At the HSE06 level, the B_Si–H complex near the Si(001)/Si3N4 interface (0.7 Å deep in Si, measured from interface 1) (remark: one site in one model; includes a wider rearrangement of the stack; not checked against measurements) shows a binding energy (positive if bound) relative to interstitial H 8.5 Å into the Si (Fermi level at the VBM of Si) of 0.96 eV, a binding energy (positive if bound) relative to interstitial H 8.5 Å into the Si (Fermi level at mid-gap of Si) of 1.88 eV and a binding energy (positive if bound) relative to interstitial H 8.5 Å into the Si (Fermi level at the CBM of Si) of 1.34 eV.